[vdW-DF-C09] SrTa4O11 (space group P6322), Ir substituting for Ta (site 2 of 2), 1 in 8: M_tot per cell = 2 μB, largest local magnetic moment (spin contribution) = 1.013 μB
[vdW-DF2] trigonal InAl5As4Sb2 (space group P3m1, no. 156), Hg_Al defect (site 4 of 5), 1 out of 20 (remark: doubtful: the moment doesn't fit the electron count, so bands are partly filled on this k-mesh): M_tot per cell = 0.579 μB, largest local magnetic moment (spin contribution) = 0.045 μB